DFT results

Cu$_3$SrO$_4$ (space group Pm-3n); r²SCAN+U; closest Cu–O contact distance 2.01 Å; closest Sr–O contact distance 2.46 Å
NaBS4O14 (space group P21/c); DFT-r2SCAN; calculated band-gap energy 6.60 eV
AgCaSi (space group Imm2); DFT-r2SCAN; interband ε$_2$ at 3 eV 19; interband ε$_2$ at 5 eV 6.2
InLiKCl$_3$ (space group P2$_1$/m); r²SCAN+rVV10; ΔH$_f$ -1.76 eV atom⁻¹
Zn$_5$PtPd$_6$ (space group Immm); DFT-r2SCAN; volume 14.2 Å^3/atom
TiFe$_2$Sr$_3$O$_9$ (space group P4/mmm); r²SCAN+U; interband ε$_2$ at 0.5 eV 5.7; interband ε$_2$ at 0.75 eV 6.2; interband ε$_2$ at 1 eV 7.9; interband ε$_2$ at 1.25 eV 7.6; interband ε$_2$ at 1.5 eV 4.1; interband ε$_2$ at 2 eV 2.8
Ta$_2$CoRa$_3$O$_9$ (space group P-3m1); DFT-HSE06; calculated direct band gap 4.24 eV; calculated E$_g$^SOC 4.00 eV
Al$_3$IrLa$_2$ (space group P6$_3$/mmc); DFT-r2SCAN; elastic constant C$_{11}$ 101 GPa; elastic constant C$_{12}$ 52.0 GPa; elastic constant C$_{13}$ 75.9 GPa; elastic constant C$_{33}$ 152 GPa; elastic constant C$_{44}$ 64.4 GPa